Calculated properties

diiron silicide (P4/mmm), (110) facet, 7.8 Å thick
functional: r2SCAN
remark: doubtful
workfunction: 4.70 eV

NaLi₂AsO₄ (Pmn2₁)
functional: r2SCAN
lattice constant a: 6.994 Å
lattice parameter b: 5.179 Å
lattice parameter c: 5.026 Å

tetragonal perovskite strontium hafnium oxide, Hf-site Ir, sublattice concentration 1/8
functional: r2SCAN
M_tot per cell: 1 μ_B
maximum site-projected spin moment: 0.546 μ_B

BaLaAl2O6 (Fm-3m)
functional: PBEsol
density of electronic states g(E) within roughly 0.4 eV on either side of the Fermi level: 0.617 states/eV per atom

Ga₃Al₃P₅Sb (P3m1), Al-site Zn (site 1 of 3), sublattice concentration 1/9
functional: r²SCAN+SOC
remark: doubtful: it includes the strain energy of another functional's geometry
ΔE_sub: 0.34 eV

Y₂Sc₆O (Fm3̄m), Y-site Hf, sublattice concentration 1/8
functional: HSE06
density of electronic states g(E) within roughly 0.4 eV on either side of the Fermi level: 1.173 states/eV per atom

HfWTi₃C₅ (R3m), neutral Ti-on-W antisite defect, 40-atom simulation cell
functional: AM05
density of electronic states g(E) within roughly 0.4 eV on either side of the Fermi level: 0.242 states/eV per atom

Zr₅RuFe₄ (P4/mmm), (101) facet, 12.4 Å thick
functional: r2SCAN
density of electronic states g(E) within roughly 0.2 eV on either side of the Fermi level: 0.814 states/eV per atom
electron spin polarization in an energy window around E_F: -22.52 %
maximum site-projected spin moment: 3.034 μ_B

V2MoRu (P4/mmm), neutral V-on-Ru antisite, 32-atom cell, from the pure elements
functional: r²SCAN+SOC
E_f: 0.43 eV

HgP₂ (Pna2₁), (100) facet, 9.8 Å thick
functional: HISS
calculated minimum direct band gap: 2.406 eV

Ba₂Cu₄SnGe₃ (P4̄m2)
functional: BEEF-vdW
density of electronic states g(E) within roughly 0.4 eV on either side of the Fermi level: 0.512 states/eV per atom

Ga₂S₂Te (I4₁md), S-site Se, sublattice concentration 1/12
functional: r2SCAN
lattice constant a: 7.157 Å
lattice parameter c: 10.28 Å
average bond length at the dopant site (3 nearest neighbors): 2.448 Å
per-atom volume change ΔV/V_0: 0.940 %